Simulation summary

GGA-PBE gives Ag3 Li1 Mg2 [P3̄m1, no. 164] a D(E) averaged from about 0.4 eV below to about 0.4 eV above E_F of 0.319 states/eV per atom, an arithmetic mean of the Voigt and Reuss shear moduli of 18.52 GPa, a modulus of elasticity (Hill average) of 50.09 GPa, a highest Γ-point phonon frequency of the simulation cell of 312.1 cm-1, a Drude plasma energy ħω_p averaged over directions of 7.856 eV and an intraband plasma energy for polarisation parallel to the basal plane of 7.901 eV.

GGA-PBEsol gives Au3 Pd5 [I4/mmm, no. 139] a highest Γ-point phonon frequency of the simulation cell of 207.9 cm-1.